DFT results

At the DFT (r2SCAN) level, the (110) surface plane of GaZnNi2 [P4/mmm] (slab thickness = 6.1 Å) shows an electronic density of states near the Fermi level (within about 0.2 eV) of 0.500 states/eV per atom.